First-principles data

* otherwise Cl-covered Si(001)-2×1, reaction PCl3(g) → PCl2* + Cl* (dissociative adsorption) at the two atoms of one dimer (bare Si and bare Si), 2.36 nm² cell: r²SCAN+rVV10 (remark: this method missed its lab check on barriers) activation energy from the adsorbed state 0.12 eV, E(TS) − E(separated reactants) -0.80 eV, ΔE‡_rev 2.03 eV, effective activation barrier E$_{eff}$ (maximum height of any state above any preceding state) 0.12 eV
* amorphous SiO2 with 4.1 OH per nm², reaction HCOOH → O2CH* + H* (by O-H scission, opening one of the surface's Si-O bonds), 1.45 nm² cell: rev-vdW-DF2//r²SCAN+rVV10 (remark: r2SCAN+rVV10 missed its lab check on barriers; a lower path may exist; one patch of a glass that a learned potential made; the slab has a lower form) activation barrier from the adsorbed state 1.16 eV, transition-state energy referenced to the reactants at infinite separation 0.32 eV